First-principles data

Within DFT-r2SCAN, Cs3Mg2H7 (I4/mmm, No. 139) is found to have a first-step weight loss due to H2 release of 0.13 %.